Simulation summary

## O-site vacancy in 5:1 In:Zn amorphous oxide (cation atomic ratio), average over sites
HISS + transition-state theory with r²SCAN prefactors results
remark: a learned potential made the glass; not checked against measurements; leaves out hops that are too fast for the theory, which lowers the mean
log₁₀ Γv (Γv in s⁻¹), minimum-barrier vacancy hop, charge +2, T = 250 °C: 6.9
log₁₀ Γv (Γv in s⁻¹), minimum-barrier vacancy hop, charge +2, T = 400 °C: 8.3

## non-defective Si-O bond near the SiO2-on-GaN interface (polar faces), 1.3 Å into the amorphous SiO2 from interface 1, the Ga face, (0001), of GaN against SiO2, total charge 0, reaction: among the atoms of Si-O + HCl, a step that breaks O-H and forms O-H
hybrid DFT (HSE06) results
remark: one path at one site in one model; not checked against measurements
ΔE = E_final − E_initial: -0.20 eV

## CuInP2S6-type monolayer of CuBiP2S6 in its polar form, dipole-up polar phase, field D/ε0 applied out of plane, upward positive, no ionic relaxation
DFT (LDA) results
remark: not checked against measurements
calculated energy gap in an applied field of 2 V/nm: 2.006 eV

## transition state of the gas-phase abstraction Pt(acac)2 + NH2 → Pt(CH3C(O)CHC(CH2)O)(acac) + NH3, doublet path; acac: acetylacetonate
ωB97X-D3(BJ) results
imaginary frequency magnitude: 1787 cm⁻¹
Hirshfeld charge of the first reactant fragment: 0.02 e
net unpaired spin population on the atoms from the first reactant: 0.43

## clean Pd(111) surface after uptake of 11.4 F atoms/nm², 0.79 nm² surface cell
r²SCAN+rVV10 results
remark: a rebuilt layer, which a real surface needn't reach; its electronic state is in doubt; r2SCAN+rVV10's magnetism here may be an artefact; this method missed its lab check on level shifts
Φ: 6.70 eV
ΔΦ relative to the unmodified surface: 1.45 eV

## Janus monolayer Pb2SeTe of SnS type with Pb–Se in the top sublayer and Pb–Te in the bottom sublayer, structural relaxation initialized in a polar state
DFT (PBEsol) results
remark: not checked against measurements
in-plane lattice constant along armchair: 4.462 Å
lattice parameter (zigzag): 4.449 Å
thickness t between the top and bottom planes of atoms: 3.12 Å
polar shift of the metal sublattice along the armchair direction: 0.073 Å
in-plane P_2D: 60 pC/m
electric potential of the vacuum above relative to the vacuum below: 0.100 V

## alpha-quartz SiO2, osmium substitutional on silicon, charge -1, spin 3/2, about C2 symmetry, nucleus: Si with 4 O at 1.60 to 1.63 Å, 3.01 Å from the atom with the most spin, mean of 2 alike
hybrid DFT (HSE06) results
remark: the isotropic part lacks core polarization
²⁹Si isotropic hyperfine coupling constant: -3.42 MHz
b(²⁹Si) (A∥ = a + 2b): -0.77 MHz

## 4H-SiC, magnesium–carbon defect pair (Mg_Si–C_i), at a cubic (k) Si lattice site, total spin moment 0 μB in the 0 charge state and 1 μB in the -1 charge state
DFT (r2SCAN) results
generalized coordinate change ΔQ, charge states 0/-1: 2.47 amu^½ Å
largest atomic displacement between the 0 and -1 charge states: 0.52 Å